Computed values

Within transition-state theory on RPBE with PBEsol's prefactor, an isolated Rh adatom at an Si-alloyed B-type step edge on Rh(111) (Si in alternate edge sites) (remark: the same calculation in r2SCAN+rVV10 missed its lab check on barriers; the added element's arrangement is assumed) is found to have a periphery-diffusion hopping rate per path along the foot of the step at 25 °C of 2.9e-05 s⁻¹, a periphery-diffusion hopping rate per path along the foot of the step at 100 °C of 0.074 s⁻¹, a periphery-diffusion hopping rate per path along the foot of the step at 250 °C of 560 s⁻¹ and a periphery-diffusion hopping rate per path along the foot of the step at 400 °C of 79000 s⁻¹.

Within harmonic transition-state theory on r2SCAN+rVV10//rev-vdW-DF2, the bond-breaking step that turns adsorbed CH₃C(O)CHCCH₂ into adsorbed CH₃C(O)CHCCH plus hydrogen adatom on Al/Ir-terminated IrAl(110) (remark: the same calculation in rev-vdW-DF2 missed its lab check on barriers) is found to have a 200 °C forward rate constant, log10(k/s⁻¹) of 9.1, a 300 °C forward rate constant, log10(k/s⁻¹) of 9.8, a 400 °C forward rate constant, log10(k/s⁻¹) of 10.2, a base-10 logarithm of the per-site reverse rate constant in s⁻¹ at 300 °C and unit coverages of 1.3 and a log10 γ at 300 °C, γ = reaction probability per gas-surface collision of 0.0.

Within PBEsol + Landauer transport, bcc-Mo(110)/C/bcc-Mo(110) with an interfacial C areal density of 7.1 nm⁻² (sequence from the lowest layer up, close-packed atomic rows parallel to each other) (remark: the same calculation in r2SCAN missed its lab check on sharp joins of pure metals; an idealized interface) is found to have a resistance–area product (RA) of 0.774 fΩ m², a mean electron reflection probability of 48.0 % and an areal Landauer conductance of 0.6204 ×10¹⁵ S/m².

Within r2SCAN meta-GGA, monoclinic TaNi₃ (r2SCAN-optimized geometry with lattice parameters a < b < c) is found to have a product of bulk resistivity and electron mean free path ρ_0λ (constant λ, conductivity averaged over directions) of 20.9 ×10⁻¹⁶ Ω m².